Within PBE, ordered Ga0.5Al0.5BN2(010) [Cm] (4.2 Å film) is found to have an ionization potential of 5.39 eV.

In3As2Sb(100) [I-4m2] (4.4 Å film) was studied in r2SCAN, where its ionization potential equals 5.04 eV.

Within revPBE, tetragonal zirconium oxysulfide(100) (10.7 Å film) is found to have an ionization potential of 5.59 eV.

Within HSE06, alpha-quartz germanium dioxide(0001) (5.6 Å film) is found to have an ionization potential of 9.09 eV.

Within rSCAN, the (11-20) surface of B2NP [R3m] (5.8 Å film) is found to have an ionization potential of 5.61 eV.

GaScMgO4(11-20) [R3m] (6.6 Å film) was studied in PBEsol, where its ionization potential equals 5.93 eV.

A sheet of La2N2IBr was studied in optB86b-vdW (remark: doubtful), where its ionization potential equals 5.30 eV.

Experiment gives GaN (P63mc) an ionisation energy of 7.5 eV (p-type; sum of electron affinity and band gap). cubic gallium nitride(110) (7.9 Å film) was studied in PBEsol, where its ionization potential equals 5.79 eV.

Experimentally, SiO2 (amorphous) has an ionisation energy of 9.4 eV. The (001) surface of stishovite (SiO2) [P42/mnm] (4.0 Å film) was studied in PBEsol+D3, where its ionization potential equals 6.82 eV.

The (100) surface of In3P2As [Imm2] (8.3 Å film) was studied in LDA, where its ionization potential equals 5.28 eV.

As measured, BaO (Fm-3m) has an ionisation energy of 5 eV (photoemission threshold). Within r2SCAN, the (001) surface of rock-salt BaO [Fm-3m] (11.0 Å film) is found to have an ionization potential of 3.17 eV.

Within r2SCAN, a nanosheet of MoSTe [R3m] (1 layer) (remark: doubtful) is found to have an ionization potential of 4.58 eV.

Within PBEsol, rock-salt tin telluride(001) (15.7 Å film) is found to have an ionization potential of 4.12 eV.

A (110)-oriented slab of aluminum nitride (AlN) (about 11 Å thick, with In for the outermost Al) was studied in revPBE, where its ionization potential equals 4.36 eV.

In experiments on CdSe (wurtzite, P63mc), the ionisation energy is 6.5 eV. Within PBE, the (10-10) surface of wurtzite CdSe [P63mc] (7.6 Å film) is found to have an ionization potential of 5.72 eV.

The (010) surface of α-HGaO2 [Pnma] (6.0 Å film) was studied in revTPSS, where its ionization potential equals 7.38 eV.